Calculated properties

crystal  space group  system  method  maximum host-atom displacement [Å]
NbTaLiNaO6  R3, #146  neutral interstitial Li (Li_i), 40-atom simulation cell  GGA-PBE  0.439